Within DFT (PBEsol), the band of the Si-O stretch of O bonded to Ru and Si (mixed with the Si-O stretch of OH bonded to Si; one mode per cell) at the reacting site before the step O-H* + O-Ru(EtCp)* → (O)2Ru* + EtCpH (earlier: Ru(EtCp)(dmpd) binds at O-H and loses dmpd as Hdmpd; dmpd = 2,4-dimethylpentadienyl) on a-SiO$_2$ terminated by OH at an areal density of 4.1 nm⁻² (cell area 1.5 nm²) (remark: one small patch, and a learned potential made the glass) is found to have a mean length of the stretching bonds of 1.604 Å.